When the (11-20) surface of LaY4Al2 in R-3m (8.0 Å film) is calculated with GGA-PBEsol, the electron work function is 3.4 eV.

When Ir substituting for Ti (3-fold site) in Ti8C5 in R-3m (1 in 16) is calculated with r²SCAN+SOC, the DOS near E_F (about ±0.4 eV) is 0.490 states/eV per atom.